Computed values

Task: estimate the r2SCAN result for Mg2HgSTe2 (Imm2) (remark: without LO-TO splitting).
Answer: highest-frequency Γ mode without LO–TO splitting 318 cm^-1

Task: estimate the EAM (force field) result for hexagonal Ta-Ni compound TaNi5 (P-62m) (-4.5% uniaxial strain along [0001]) (remark: without LO-TO splitting).
Answer: highest-frequency Γ mode without LO–TO splitting 340 cm^-1